Calculated properties

Within PBEsol+D3, LaFCl2 (R3m) (+0.5% uniaxial strain along [1-100]) (remark: doubtful: it relaxed to a cell whose proportions differ from the given one's by over 8%) is found to have an electron band mass of 8.06 mₑ. Within GGA-PBEsol, 15R-SiC (+2.25% shear, axes [11-20] and [1-100]) is found to have an electron band mass of 0.34 mₑ. Measurements on unstrained SiC (15R, R3m) find an electron mass of 1 m_e. Within r²SCAN, WMg3N4 (#12) ((001) biaxial strain, ε = +0.5%) is found to have an electron band mass of 1.27 mₑ. ordered In0.625Ga0.375Se (#156) was studied in r²SCAN+D3(BJ), where its electron band mass equals 0.13 mₑ.